First-principles data

ScMg4Ca3 [P4/mmm, tetragonal] by PET-OMAD-S (machine-learned potential) => ΔH_f -0.06 eV atom⁻¹
MgGeSbAs [I212121] by mBEEF (remark: doubtful: it includes the strain energy of another functional's geometry) => ΔH_f -0.22 eV atom⁻¹
NbRbCl6 [R-3, rhombohedral] by PET-OMAD-S (machine-learned potential) => ΔH_f -1.52 eV atom⁻¹
PtSn2S6 [C2/m, monoclinic] by GAM (remark: doubtful: it includes the strain energy of another functional's geometry) => ΔH_f -0.20 eV atom⁻¹
Ga2Co4Mn2C [I4/mmm, tetragonal] by GGA-PBEsol => ΔH_f -0.21 eV atom⁻¹
Ba2V3O9 [P21] by mBEEF (remark: doubtful: it includes the strain energy of another functional's geometry) => ΔH_f -2.98 eV atom⁻¹
NiPtRu2 [R3m, rhombohedral] by SevenNet-0 (machine-learned potential) => ΔH_f 0.08 eV atom⁻¹
AuCu3Ag2I8 [C2, monoclinic] by HSE (remark: doubtful: it includes the strain energy of another functional's geometry) => ΔH_f -0.32 eV atom⁻¹